Computed values

(010) orthorhombic ordered NiGe0.5Si0.5 surface (Pmc21), 16.9 Å thick layer by r2SCAN+rVV10 -> work function 4.44 eV
(110) tetragonal HfNbCN surface (P4/mmm), 4.5 Å thick layer by DFT-PBE -> work function 2.88 eV
orthorhombic Fe2PtCo intermetallic (Pmmm), (110) surface, 6.3 Å thick layer by rSCAN -> work function 4.98 eV
CoPt2NiSi2 (R3m), (11-20) surface, 7.7 Å film by DFT (LDA) -> work function 5.07 eV